gas-phase protolysis MnCp2 + HCl → MnCpCl + CpH; r²SCAN-D4//ωB97X-D3(BJ) (remark: the same calculation in ωB97M-V missed its lab check on activation energies; a ground state's spin is unsure; a lower saddle may exist); activation enthalpy at 298 K (from separated reactants, sextet path) -9.5 kJ/mol